Simulation summary

According to HSE12s, In3GaAl2As6 [Cm] has a theoretical VBM–CBM gap of 1.26 eV.
According to HSE06, ScZrSnC [P-6m2] has a theoretical VBM–CBM gap of 0.00 eV.
At the PBEsol level, Cr2Ru4BeSn [P4/mmm] shows a theoretical VBM–CBM gap of 0.00 eV.
According to LDA, ordered ZnGeTe0.75Se0.25 [P3m1] has a theoretical VBM–CBM gap of 0.00 eV.
At the LDA level, the (11-20) facet of Hf2PtNiSi2 [R3m] (6.3 Å thick film) shows a theoretical VBM–CBM gap of 0.00 eV.
At the HSE06 level, Zn2GeTe4 [C2] shows a theoretical VBM–CBM gap of 0.79 eV.
At the HSE12s level, the (001) facet of CaIrP [P2_13] (9.2 Å thick film) shows a theoretical VBM–CBM gap of 0.00 eV.
At the PBEsol level, YCuSi [P-6m2] (remark: doubtful: it relaxed to a cell whose proportions differ from the given one's by over 8%) shows a theoretical VBM–CBM gap of 0.00 eV.
At the HSE06+D3 level, a sheet of ScAgP2Se6 [P-31c] (1 layer) shows a theoretical VBM–CBM gap of 2.71 eV.
According to r²SCAN, the (110) surface of RuIr [I41/amd] (9.4 Å film) has a theoretical VBM–CBM gap of 0.00 eV.
According to HSE06, the (010) facet of KCaBrI2 [P2_1/m] (6.9 Å thick film) has a theoretical VBM–CBM gap of 4.45 eV.
According to PBEsol, K2LiHgF6 [Fm-3m] has a theoretical VBM–CBM gap of 0.00 eV.
At the HSE06 level, Lu4Al3GaC4 [Cm] shows a theoretical VBM–CBM gap of 0.00 eV.
According to HISS, the (100) facet of Nb4VGa3 [I4/mcm] (10.1 Å thick film) has a theoretical VBM–CBM gap of 0.00 eV.
According to PBEsol, Ba3FeSb2O6 [P-3m1] (remark: not the ground state) has a theoretical VBM–CBM gap of 0.00 eV.
At the HSE06 level, K2CuBrCl6 [I4/mmm] shows a theoretical VBM–CBM gap of 1.48 eV.
According to LDA, Co2Cu2Ni [C2/m] has a theoretical VBM–CBM gap of 0.00 eV.
According to BLYP, the (110) surface of MgNi2Al [Fm-3m] (6.2 Å film) has a theoretical VBM–CBM gap of 0.00 eV.
At the HISS+SOC level, La2AlSi [Pmc2_1] shows a theoretical VBM–CBM gap of 0.00 eV.
At the HSE06 level, VNi3 [P6_3/mmc] shows a theoretical VBM–CBM gap of 0.00 eV.
At the LDA level, AuGaSe2 [P4_2/m] shows a theoretical VBM–CBM gap of 2.27 eV.
At the PBEsol level, a (001) film of La8PdSn2 (ca. 13 Å thick, in the ordered crystal's own setting, outermost La sites occupied by Ce) shows a theoretical VBM–CBM gap of 0.00 eV.
According to HSEsol, Ni6SnTeSe [I4mm] has a theoretical VBM–CBM gap of 0.00 eV.
At the r²SCAN level, the (11-20) facet of MgScCu2Ga2 [P-3m1] (4.2 Å thick film) shows a theoretical VBM–CBM gap of 0.00 eV.